Computed values

- hexagonal Ga₃RhSc₂ (P6₃/mmc, hexagonal): PET-OMat-S (machine-learned potential) compression modulus 105 GPa
- tetragonal GaRh₂Ta (P4/mmm, tetragonal): PET-MAD-S 1.6 (machine-learned potential) compression modulus 206 GPa
- MgBi2Te4 (R-3m): PET-OMat-S+D3(BJ) (machine-learned potential) compression modulus 44 GPa
- monoclinic Co₃Sc₆AsP₂ (C2, monoclinic): SevenNet-0 (machine-learned potential) compression modulus 97 GPa
- hexagonal Sn₂Hf₆Ge (P-62m, hexagonal): PBEsol compression modulus 130 GPa
- tetragonal AlNi₅Se₂ (I4/mmm, tetragonal): rVV10 compression modulus 61 GPa
- Li6TaNbO8 (P-1): MACE-MPA-0 (machine-learned potential) compression modulus 97 GPa
- monoclinic Ni₂Cu₄Sc₅Mg (Cm, monoclinic): PET-OMat-S (machine-learned potential) compression modulus 92 GPa
- orthorhombic HgPb₂F₆ (Immm, orthorhombic): PET-MAD-S 1.6 (machine-learned potential) compression modulus 81 GPa
- orthorhombic V₂TiC₂ (Immm, orthorhombic): PBEsol compression modulus 217 GPa
- rhombohedral LaH₂Cl (R-3m, rhombohedral): rVV10 compression modulus 37 GPa
- monoclinic Al₃InAs₂Sb₂ (Cm, monoclinic): PBEsol compression modulus 58 GPa
- monoclinic TaCl₃Br (C2/m, monoclinic): MACE-MPA-0+D3(BJ) (machine-learned potential) compression modulus 16 GPa
- monoclinic Pt₄Co₂Fe₃ (C2/m, monoclinic): EAM (force field) compression modulus 208 GPa
- cubic NiBe₆O₈ (Fm-3m, cubic): r2SCAN compression modulus 226 GPa
- Mn2Zr3S8 (C2/m): PET-OMat-S (machine-learned potential) compression modulus 53 GPa
- trigonal ZnCd₃S₂Te₂ (P3m1, trigonal): PBEsol compression modulus 51 GPa
- BaNb2O6 (C2/m): MACE-MPA-0 (machine-learned potential) compression modulus 76 GPa
- Pt3B2 (R-3c): PET-OMAD-S (machine-learned potential) compression modulus 256 GPa
- tetragonal Cu₂AgMg₃ (P4/mmm, tetragonal): MACE-MPA-0 (machine-learned potential) compression modulus 63 GPa
- triclinic Sn₄Au₅AgSb₄ (P-1, triclinic): PET-MAD-S 1.6 (machine-learned potential) compression modulus 69 GPa
- RuRh4Pt4 (I4/mmm): PBEsol compression modulus 296 GPa
- CuTiGe (P63mc): PET-OMAD-S (machine-learned potential) compression modulus 135 GPa
- cubic Co₆BPb₂ (Fm-3m, cubic): r2SCAN compression modulus 129 GPa
- monoclinic Mo₄Ti₃ZrGe₄ (Pm, monoclinic): PET-OMat-S (machine-learned potential) compression modulus 168 GPa
- cubic In₃ZnCo₈Mn₄ (Pm-3m, cubic): MACE-MPA-0 (machine-learned potential) compression modulus 143 GPa
- tetragonal RbCsTe (P4/nmm, tetragonal): PBEsol compression modulus 12 GPa
- monoclinic Al₆WNb (C2/m, monoclinic): PET-OMat-S (machine-learned potential) compression modulus 133 GPa
- hexagonal ZnNi₃Sc₂ (P6₃/mmc, hexagonal): PBEsol compression modulus 140 GPa
- orthorhombic Al₂CuNi₂Ti (Amm2, orthorhombic): MACE-MPA-0 (machine-learned potential) compression modulus 145 GPa
- rhombohedral Sn₂AsTe (R-3m, rhombohedral): MACE-MPA-0 (machine-learned potential) compression modulus 48 GPa
- tetragonal ZnNi₂Ta (P4/mmm, tetragonal): PET-OMat-S (machine-learned potential) compression modulus 170 GPa